ZnP (space group P-1) | DFT (LDA) | heat of formation: -0.1 eV atom⁻¹